DFT results

Formula  Symmetry  Functional  Result
Ca4GeN4  P21/c  r2SCAN + SOC  valence spin splitting 0.00 meV; valence spin splitting coefficient α 0.00 eV Å; conduction spin splitting 0.00 meV; conduction spin splitting coefficient α 0.00 eV Å
KCa2BiCl8 (potassium calcium bismuth chloride)  P2/m  r2SCAN + SOC  valence spin splitting 0.00 meV; valence spin splitting coefficient α 0.00 eV Å; conduction spin splitting 0.00 meV; conduction spin splitting coefficient α 0.00 eV Å
SrGa12O19 (strontium hexagallate)  P63/mmc  r2SCAN + SOC  valence spin splitting 0.00 meV; valence spin splitting coefficient α 0.00 eV Å; conduction spin splitting 0.00 meV; conduction spin splitting coefficient α 0.00 eV Å
Li2LaAlO4  I-42m  r2SCAN + SOC  valence spin splitting 0.00 meV; conduction spin splitting 0.00 meV
Pb3Ga3SbSi2O14  P321  r2SCAN + SOC  valence spin splitting 12 meV; conduction spin splitting 0.00 meV
C12H12Cl2N2Zn  P21/m  r2SCAN + SOC  valence spin splitting 0.00 meV; valence spin splitting coefficient α 0.00 eV Å; conduction spin splitting 0.00 meV; conduction spin splitting coefficient α 0.00 eV Å
ZnVAsO6  P-31c  r2SCAN + SOC  valence spin splitting 0.00 meV; valence spin splitting coefficient α 0.00 eV Å; conduction spin splitting 0.00 meV; conduction spin splitting coefficient α 0.00 eV Å
Ba3ZrF10 (barium zirconium fluoride)  Cmcm  r2SCAN + SOC  valence spin splitting 0.00 meV; valence spin splitting coefficient α 0.00 eV Å; conduction spin splitting 0.00 meV; conduction spin splitting coefficient α 0.00 eV Å
CaMgSe2  R3m  r2SCAN + SOC  valence spin splitting 0.00 meV; conduction spin splitting 0.00 meV
GaSnSbO6  P-31c  r2SCAN + SOC  valence spin splitting 0.00 meV; valence spin splitting coefficient α 0.00 eV Å; conduction spin splitting 0.00 meV; conduction spin splitting coefficient α 0.00 eV Å
C15H16N2O6  P21  r2SCAN + SOC  valence spin splitting 0.00 meV; conduction spin splitting 0.00 meV
KLu(SO4)2  R-3  r2SCAN + SOC  valence spin splitting 0.00 meV; valence spin splitting coefficient α 0.00 eV Å; conduction spin splitting 0.00 meV; conduction spin splitting coefficient α 0.00 eV Å
Sn4SI6  C2/m  r2SCAN + SOC  valence spin splitting 0.00 meV; valence spin splitting coefficient α 0.00 eV Å; conduction spin splitting 0.00 meV; conduction spin splitting coefficient α 0.00 eV Å
RbK2AsCl6  R3  r2SCAN + SOC  valence spin splitting 0.00 meV; conduction split off energy 0.23 eV; conduction spin splitting 10 meV; conduction spin splitting coefficient α 0.11 eV Å
C20H11Br2NO2  P-1  r2SCAN + SOC  valence spin splitting 0.00 meV; valence spin splitting coefficient α 0.00 eV Å; conduction spin splitting 0.00 meV; conduction spin splitting coefficient α 0.00 eV Å
InHCl  I4/mmm  r2SCAN + SOC  valence spin splitting 0.00 meV; valence spin splitting coefficient α 0.00 eV Å; conduction spin splitting 0.00 meV; conduction spin splitting coefficient α 0.00 eV Å